DFT results

formula & symmetry & functional & result \\
\hline
KLiHgS2 & I-4m2 & at 0 K, r2SCAN+rVV10 & largest component of the clamped Pockels tensor 5.28 pm/V; max. n³r^S 59.6 pm/V; clamped (n³r/ε)_max with ε along the field 4.83 pm/V \\
BeLiBN₂ & Pmm2, no. 25 & at 0 K, r2SCAN & largest component of the clamped Pockels tensor 4.19 pm/V; max. n³r^S 35.9 pm/V; clamped (n³r/ε)_max with ε along the field 5.15 pm/V \\
ZnHgBa₂S₄ & P2₁, no. 4 & at 0 K, r2SCAN & largest component of the clamped Pockels tensor 2.07 pm/V; max. n³r^S 32.1 pm/V; maximum ratio of clamped n³r to the dielectric constant in the field direction 1.36 pm/V \\
BiCaNaSe₃ & Cm, no. 8 & at 0 K, r2SCAN+rVV10 & largest component of the clamped Pockels tensor 71.27 pm/V; max. n³r^S 2479.4 pm/V; clamped (n³r/ε)_max with ε along the field 86.60 pm/V \\
NbNaOCl₄ & C2, no. 5 & at 0 K, r2SCAN+rVV10 & largest component of the clamped Pockels tensor 14.02 pm/V; max. n³r^S 84.9 pm/V; clamped (n³r/ε)_max with ε along the field 13.84 pm/V \\
Ti₃CaBa₂O₉ & Pmm2, no. 25 & at 0 K, LDA & largest component of the clamped Pockels tensor 48.37 pm/V; max. n³r^S 706.3 pm/V; maximum ratio of clamped n³r to the dielectric constant in the field direction 8.80 pm/V \\
Nb₄Na₂O₁₁ & Cmm2, no. 35 & at 0 K, r2SCAN & largest component of the clamped Pockels tensor 42.04 pm/V; max. n³r^S 468.2 pm/V; clamped (n³r/ε)_max with ε along the field 14.83 pm/V \\
Cd(OH)Cl & P63mc & at 0 K, r2SCAN+rVV10 & largest component of the clamped Pockels tensor 5.77 pm/V; max. n³r^S 33.8 pm/V; clamped (n³r/ε)_max with ε along the field 5.65 pm/V \\
brownmillerite In₂Ba₂O₅ & - & at 0 K, r2SCAN & largest component of the clamped Pockels tensor 2.58 pm/V; clamped Pockels figure of merit n³r maximised over direction 21.5 pm/V; maximum ratio of clamped n³r to the dielectric constant in the field direction 1.28 pm/V \\
Cs4Pb4Cl3F9 & P4mm & at 0 K, PBEsol & largest component of the clamped Pockels tensor 19.36 pm/V; max. n³r^S 125.2 pm/V; maximum ratio of clamped n³r to the dielectric constant in the field direction 7.66 pm/V \\
AlAuGeS₄ & I4̄, no. 82 & at 0 K, r2SCAN+rVV10 & largest component of the clamped Pockels tensor 4.76 pm/V; max. n³r^S 83.1 pm/V; clamped (n³r/ε)_max with ε along the field 7.80 pm/V \\
Ca₅Tl₄Cs₆Cl₂₀ & Imm2, no. 44 & at 0 K, r2SCAN+rVV10 & largest component of the clamped Pockels tensor 7.16 pm/V; max. n³r^S 35.5 pm/V; clamped (n³r/ε)_max with ε along the field 3.66 pm/V \\
KLiSeO3 & Cc & at 0 K, r2SCAN & largest component of the clamped Pockels tensor 4.83 pm/V; clamped Pockels figure of merit n³r maximised over direction 18.2 pm/V; maximum ratio of clamped n³r to the dielectric constant in the field direction 2.78 pm/V \\
RbHI₂ & I4/mcm, no. 140 & at 0 K, the Pockels tensor & largest component of the clamped Pockels tensor 0.00 pm/V; clamped (n³r/ε)_max with ε along the field 0.00 pm/V; max. n³r^S 0.00 pm/V \\
Na₂Cs₃GeAs₃ & P6̄2m, no. 189 & at 0 K, r2SCAN+rVV10 & largest component of the clamped Pockels tensor 5.18 pm/V; max. n³r^S 83.8 pm/V; clamped (n³r/ε)_max with ε along the field 8.61 pm/V \\
Zn₂NCl & Pna2₁, no. 33 & at 0 K, r2SCAN & largest component of the clamped Pockels tensor 11.09 pm/V; maximum ratio of clamped n³r to the dielectric constant in the field direction 3.18 pm/V; clamped Pockels figure of merit n³r maximised over direction 96.3 pm/V \\